Compound & Space group & Method & Mean atomic volume [A^3/atom] \\
\hline
C6H10BrNO2 & P-1, #2 & HSE06+D3 & 9.5 \\